{"formula": "Au2Pd8Ta", "sg": "No. 12", "xc": "r2SCAN meta-GGA", "density of states at the Fermi energy [per eV per atom]": 0.31}
{"formula": "ordered CdTe0.5S0.5", "sg": "No. 156", "xc": "r²SCAN+rVV10", "modulus of elasticity in shear [GPa]": 13.9, "Young modulus [GPa]": 38.1, "Poisson coefficient": 0.37, "calculated density [g cm⁻³]": 5.39, "bulk modulus [GPa]": 49.8, "universal anisotropic index": 0.43}
{"formula": "Sc6MoBi2", "sg": "P-62m", "xc": "r2SCAN meta-GGA", "Sc 3d PDOS at EF (states/eV/Sc atom)": 0.48, "Mo 4d PDOS at EF (states/eV/Mo atom)": 0.068, "Bi 6s PDOS at EF (states/eV/Bi atom)": 0.005, "Bi 6p PDOS at EF (states/eV/Bi atom)": 0.046}
{"formula": "Cl6Cr2K", "sg": "No. 162", "xc": "r²SCAN+U+rVV10 shifted to the HSE06 gap", "ordinary refractive index at 589 nm": 1.82, "refractive index along the c axis at 589 nm": 1.86}